Calculations on interstitial H in amorphous In-Ga-O with an In/Ga atomic ratio of 2/1 (Fermi level at the conduction band minimum, against ½H2) with HISS (remark: a learned potential made the glass; not checked against measurements; some of its traps are shallow in r2SCAN, and may ionise in a larger cell) yield a formation energy spread (1σ) over sites at charge -1 of 0.46 eV.
With r2SCAN, we obtain for As on Si's site next to interstitial O in 4H-SiC [P63mc] (4H polytype, charge +1, on the Si site with 4 C at 1.88 to 1.89 Å and the C site with 4 Si at 1.88 to 1.90 Å) an average Bader charge of 2 Si atoms 3.5 Å from the defect center of 2.73 e, a C Bader charge (one atom, 3.6 Å from the defect center) of -2.75 e, a C Bader charge (one atom, 3.7 Å from the defect center) of -2.70 e and a Si Bader charge (one atom, 4.1 Å from the defect center) of 2.71 e.